DFT results

Sr₅Ti₄O₁₃ member of the Ruddlesden-Popper homologous series, (001) film at -1% biaxial strain, space group Ccce; HSE06 on r2SCAN+rVV10 geometries (remark: not checked against measurements); calculated band-gap energy 3.46 eV
hydroxylated monoclinic HfO2(001), with 7.6 bridging OH per nm², band of the O-H stretch of hydrogen-bonded OH bonded to two Hf (the higher in wavenumber of 2 such; one mode per cell) at the reacting site after the step O-H* + HfCl4 → O-HfCl3* + HCl, 1.1 nm² cell; r2SCAN+rVV10 (remark: the product may have lower forms); average length of the bonds undergoing the stretching vibration 0.976 Å; bond-parallel Cartesian force constant k∥ between the two bonded atoms 42.7 eV/Å²; dHB(H···O) 2.10 Å
Al/Ni-terminated NiAl(110) with adsorbed AlCl₂I; r2SCAN+rVV10//rev-vdW-DF2 (remark: the same calculation in rev-vdW-DF2 missed its lab check; a pose with a barely broken bond is lower; some starts fell apart, so it may be short-lived); chemisorption or physisorption energy (negative if bound) -1.98 eV; energy of formation from Al(s), HCl(g), HI(g) and H₂(g) -5.00 eV
amorphous InGaZnO4, O atom (bonded to 2 In, 1 Ga and 1 Zn; 2.58 Å from the defect) at an O vacancy (charge 0; the missing O was bonded to 1 In, 2 Ga and 1 Zn; nearest metals In at 1.6 Å, Zn at 2.0 Å, Ga at 2.3 Å, Ga at 2.5 Å and Ga at 2.8 Å); LAK on r2SCAN geometries (remark: such values missed their lab check; a learned potential made the glass); ¹⁷O QCC (C_Q) 4.51 MHz
hydrogen-terminated silicon (100) (2×1, one hydrogen per dimer atom) compared to amorphous SiO₂ with 4.1 OH groups per square nanometer, initial uptake of MoCl5 after the inhibitor (dimethylamino)trimethylsilane (100 Pa; a layer with a one-molecule gap in each cell wherever it stays), precursor supplied at 10 Pa; transition-state theory on optB88-vdW//r2SCAN+rVV10 (no better than guessing on published processes) (remark: r2SCAN+rVV10 missed its lab check on sticking probabilities; first steps on ideal surfaces, not a film's selectivity; one patch of a glass that a learned potential made; the slab has a lower form; this approach missed its lab check on selectivity); log10 of the uptake rate on hydrogen-terminated silicon relative to SiO₂ at 250 °C 1.5
diamond cubic Si, hydrogen–platinum defect pair (Hᵢ–Pt_{Si}), charge +1, Cs symmetry, local vibrational mode: the 2nd highest of 2, mainly a stretch of Si-H; DFT (r2SCAN) (remark: the structure may be metastable in r2SCAN; may depend on the cell's size and k-points); kinetic energy distribution (KED) fraction for the H atom in the defect 0.95; fraction of the mode's kinetic energy on a Si atom 1.77 Å from the defect's H atom 0.04; angle between ⟨111⟩ and the displacement of the defect H atom 26 °
gas-phase dissociative ionization e⁻ + GeMe2(OMe)2 → GeMe2(OMe)⁺ + OCH3 + 2 e⁻; B2GP-PLYP-D3(BJ)//ωB97X-D3(BJ) (remark: not checked against measurements); thermodynamic threshold energy at 0 K 10.36 eV
the aqueous cleavage of the Sn-O bond of Sn(OH)3-OSn(OH)3 (a cluster model of SnO2) by H3PO4, 3 further explicit waters, etchant at 1 mol/L, a path on which the metal first binds the new group; r2SCAN-D4/SMD//B3LYP-D4 (remark: this method missed its lab check; the change with temperature is unreliable; rough, as its top isn't a saddle; the metal has fewer neighbors than in many solids, so may react far more easily than its film; the metal may hold too few waters; ωB97M-V's barriers on metals are below measured ones; forms with a further bridge, which can be much lower, were left out); log₁₀(k_TST/s⁻¹) per bond (80 °C, [etchant] = 1 M) 6.6; log₁₀(k_TST/s⁻¹) per bond (160 °C, [etchant] = 1 M) 7.7
wurtzite CoO(0001) with 5.7 bridging OH per nm² (a model of cobalt's native oxide), reaction O-H* + RuCp2 → O-Ru(C5H5)* + CpH (RuCp2 = bis(cyclopentadienyl)ruthenium), 1.40 nm² cell, gas at 10 Pa; transition-state theory on rev-vdW-DF2//r2SCAN+rVV10 (remark: this method missed its lab check on sticking probabilities; this method nearly closes the oxide's gap; with estimated vibrations); log₁₀ of the net reaction rate per surface site (s⁻¹) at 150 °C, side reactions ignored -12.9; log₁₀ of the net reaction rate per surface site (s⁻¹) at 250 °C, side reactions ignored -10.3; log₁₀ of the net reaction rate per surface site (s⁻¹) at 350 °C, side reactions ignored -8.6; log₁₀ of the net reaction rate per surface site (s⁻¹) at 450 °C, side reactions ignored -7.3
dissociative ionization of gaseous ScH₂(NH₂) by electron impact to give ScH₂ + NH₂⁺ + 2 e⁻; CCSD(T)//ωB97X-D3(BJ) (remark: not checked against measurements); thermodynamic threshold energy at 0 K 15.70 eV
amorphous ternary oxide containing indium and zinc in a mole ratio of 1 to 3, Zn atom (neighbours O at 1.87, 1.97, 2.07 and 2.20 Å; nearest metal Zn at 2.70 Å; 2.6 Å from the defect) at an O vacancy (charge +2; the missing O was bonded to 1 In and 3 Zn; nearest metals Zn at 1.7 Å, In at 2.0 Å, Zn at 2.6 Å, Zn at 3.1 Å and Zn at 3.2 Å); HSE06 ΔSCF on r2SCAN geometries (remark: not checked against measurements; a learned potential made the glass; without the cell's charged background, about 0.2 eV higher per unit of positive charge); zinc 2p core-level binding energy minus its mean value in the film without defects 0.57 eV
the gas-phase ion-pair formation e⁻ + TaF2(NH2) → TaF2⁺ + NH2⁻ + e⁻; r2SCAN-D4//ωB97X-D3(BJ) (remark: not checked against measurements); thermodynamic threshold energy at 0 K 11.78 eV